DFT results

Q: What does r2SCAN meta-GGA give for PbTiF6 (space group Fm-3m) (-1.5% uniaxial strain along [001]) (remark: without LO-TO splitting)?
A: The highest phonon wavenumber at q = 0 (without LO–TO splitting) is 642 cm^-1.

Task: estimate the DFT-LDA result for Cu2ZnSnS2Te2 (space group Fmm2) (remark: without LO-TO splitting).
Answer: highest phonon wavenumber at q = 0 (without LO–TO splitting) 295 cm^-1